Computed values

Task: estimate the r2SCAN+rVV10 result for a loss peak (mostly the Ge-H stretch of GeH bonded to three Si) in the infrared difference spectrum (after less before, reacting groups only, field normal to the surface, 20 cm-1 line width) of the step H* + H* → H2(g) (at two top atoms that face each other across a trough (Ge-H and Ge-H)) on hydrogen-terminated Si(110) surface (simulation cell of 1.3 nm²) (remark: the product may have lower forms).
Answer: harmonic vibrational frequency 2068 cm⁻¹

Q: What does optB86b-vdW on r2SCAN geometries give for Os migration by the vacancy mechanism in TaN [P-6m2] (on N's site, paired with a vacancy of N, rich limits set by the pure elements or spontaneous vacancies, ignoring other compounds) (remark: the same calculation in r2SCAN missed its lab check; may not be converged with the cell's size; diffusion in real samples may be far faster)?
A: The activation energy of diffusion with equilibrium vacancies, Ta-rich is 3.77 eV and the activation energy of diffusion with equilibrium vacancies, N-rich is 6.44 eV.

Q: What does r2SCAN+rVV10 give for Mn2 cluster on Ag(111) (lowest in energy among the heaped or upright isomers)?
A: The minimum Mn–Mn distance within the cluster is 2.63 Å, the shortest distance to a surface Ag atom is 2.66 Å, the net Bader charge of the cluster is 0.68 e, the sum of the Hirshfeld spin moments of the cluster atoms is 0.1 μB and the cluster–substrate binding energy excluding the relaxation of the detached cluster (positive = bound) is 2.27 eV.

Q: What does RPBE give for Cd on Zr's site in rock-salt ZrN [Fm-3m] (remark: not checked against measurements)?
A: The defect relaxation volume is 3.2 Å³, the strain derivative of the formation energy under tensile biaxial strain in the (001) plane is -73 meV/% and the slope of defect formation energy vs. axial tensile strain, uniaxial stress in the [100] direction is -30 meV/%.